compound	system	theory	remark	result
amorphous In-Zn-O with In:Zn = 5:1	Zn atom (bonded to 5 O; 3.68 Å from the defect) at an O vacancy (charge 0; the missing O was bonded to 4 In; nearest metals In at 1.8 Å, In at 2.0 Å, In at 2.8 Å, In at 2.8 Å and In at 3.7 Å)	r²SCAN	such values missed their lab check; a learned potential made the glass; the structure isn't a minimum in HSE06; it may ionize in a larger cell; includes a lasting rearrangement of the glass	⁶⁷Zn C_Q -27.4 MHz; quadrupolar asymmetry 0.71
amorphous In-Ga-Zn oxide (In:Ga:Zn = 2:1:3)	Zn atom (bonded to 4 O at 1.95 to 2.06 Å) (the lower in coupling of 2 such), defect-free, quenched sample 1	HSE06 on r2SCAN geometries	such values missed their lab check; a learned potential made the glass	⁶⁷Zn C_Q 16.1 MHz
amorphous In-Zn-O with In:Zn = 1:5	Zn atom (bonded to 4 O; 2.54 Å from the defect) at interstitial H (charge +1; as a hydroxyl; nearest metals Zn at 2.3 Å, Zn at 2.4 Å, Zn at 2.4 Å, Zn at 2.5 Å and Zn at 2.9 Å)	HSE06 on r2SCAN geometries	such values missed their lab check; a learned potential made the glass; includes a lasting rearrangement of the glass	⁶⁷Zn C_Q 18.6 MHz
low-density non-crystalline InGaZnO₄ (mass density 5.53 g/cm³)	Zn atom (bonded to 3 O and 1 H; to 4 O without the defect; 1.55 Å from the defect) at an O vacancy holding one H (charge +1; as H on metal; the missing O was bonded to 1 In and 2 Zn; nearest metals Zn at 1.5 Å, Zn at 1.6 Å, In at 2.5 Å, Ga at 2.9 Å and Zn at 3.4 Å)	r²SCAN	such values missed their lab check; a learned potential made the glass	⁶⁷Zn C_Q -27.3 MHz; quadrupolar asymmetry 0.63